DFT results

crystal & symmetry & system & functional & remark & result \\
\hline
monoclinic NiRh$_2$LaB & #10 & Co$_{\mathrm{Ni}}$, 1 out of 6 & DFT (PBEsol) & - & substitution energy 0.25 eV \\
Ga$_4$In$_2$Te$_5$Se & - & two-dimensional crystal & DFT (r2SCAN) & doubtful & ionization potential 5.34 eV \\